disilicon dinitride oxide (Cmc2$_1$), tin at the silicon position, charge -1, spin 1/2, about C1 symmetry, nucleus: Si with 1 O at 1.64 Å and 3 N at 1.66 to 1.72 Å, 3.09 Å from the atom with the most spin
functional: HSE06
remark: this charge is never the stable one; the isotropic part lacks core polarization
principal ²⁹Si hyperfine value (smallest in size): 4.45 MHz
principal ²⁹Si hyperfine value (middle in size): 6.63 MHz
principal ²⁹Si hyperfine value (largest in size): 7.51 MHz